Simulation summary

yttrium aluminum copper oxide YAl$_{2}$Cu$_{3}$O$_{6}$ (space group C2/m) by DFT (PBEsol) -> formation energy -2.1 eV/atom
rubidium cobalt niobium oxide Rb$_{2}$Co$_{2}$Nb$_{4}$O$_{13}$ (space group C2/m) by r2SCAN meta-GGA -> magnetic moment 0.3 μB/atom